Simulation summary

Mg3PN3 (P6_3/mmc), at 6 GPa / SCAN / average volume per atom 12.2 Å³/atom